formula & functional & remark & surface reaction energy ΔE, each adsorbate in its own cell [eV] \\
\hline
surface reaction H$_2$O(ads) + O(ads) → 2 OH(ads) on Ru(0001) & rev-vdW-DF2 & not checked against measurements & 0.20 \\
reaction Mo(CH3NCH2)(N(CH3)2)3* → Mo(N(CH3)2)3* + CH3NCH2* on Mo(111) & r²SCAN+rVV10//rev-vdW-DF2 & this method puts whole depositions too far uphill & -2.39 \\